First-principles data

With PET-OMAD-S (machine-learned potential), we obtain for a (100)-oriented tetragonal ZnIr3 surface [I4/mmm, #139] (7.6 Å thick layer) a surface energy γ of 2.6 J m-2. Calculations on a (100)-oriented monoclinic Pd8As2P surface [C2/m, #12] (20.2 Å thick layer) with HSE06 hybrid DFT (remark: doubtful: it includes the strain energy of another functional's geometry) yield a surface energy γ of 1.2 J m-2. With r2SCAN meta-GGA, we obtain for a (11-20)-oriented trigonal Ru2BaO6 surface [P-31m, #162] (10.6 Å thick layer) a surface energy γ of 0.6 J m-2. Calculations on the (110) surface of Au5Ag4Ge [P4/mmm] (8.2 Å film) with SevenNet-l3i5 (machine-learned potential) yield a surface energy γ of 0.8 J m-2. Calculations on a (11-20)-oriented rhombohedral ZnSiO3 surface [R3m, #160] (6.3 Å thick layer) with MACE-MPA-0+D3(BJ) (machine-learned potential) yield a surface energy γ of 0.0 J m-2. With r2SCAN meta-GGA, we obtain for the (001) surface of NpSb [Fm-3m] (18.4 Å film) a surface energy γ of 0.6 J m-2. Calculations on a (100)-oriented orthorhombic ordered Zr0.5Ti0.5AsTe surface [Imm2, #44] (7.2 Å thick layer) with r2SCAN meta-GGA (remark: doubtful: it includes the strain energy of another functional's geometry) yield a surface energy γ of 1.0 J m-2. With N12, we obtain for a (110)-oriented tetragonal PtIrSc2 surface [P4/mmm, #123] (6.8 Å thick layer) (remark: doubtful: it includes the strain energy of another functional's geometry) a surface energy γ of 1.6 J m-2. Calculations on a (110)-oriented tetragonal V2Ti2ZrN5 surface [I4/mmm, #139] (8.5 Å thick layer) with r2SCAN+SOC (remark: doubtful: it includes the strain energy of another functional's geometry) yield a surface energy γ of 1.2 J m-2. With PET-OMAD-S (machine-learned potential), we obtain for a (100)-oriented tetragonal Sn2AgMgSr surface [I-4m2, #119] (9.2 Å thick layer) a surface energy γ of 0.7 J m-2. With r2SCAN meta-GGA, we obtain for the (100) surface of W2B3 [Imm2] (6.1 Å film) a surface energy γ of 3.5 J m-2. Calculations on a (10-10)-oriented hexagonal Hf2Si surface [P-62m, #189] (12.5 Å thick layer) with DFT (PBEsol) yield a surface energy γ of 2.4 J m-2.